Calculated properties

Compound & Symmetry & Case & Functional & Remark & Result \\
\hline
hexagonal tantalum diboride & - & Y substitutional on Ta, 4.17% Y & hybrid DFT (HSE06) & doubtful: the k-mesh, or the interpolation on it, may be too coarse & mean density of states in a window of roughly ±0.4 eV centred on EF 0.251 states/eV per atom \\
Pb2RuBiO6 & P21/c & - & SevenNet-l3i5 (machine-learned potential) & not the ground state & mean atomic volume 14.8 Å^3/atom \\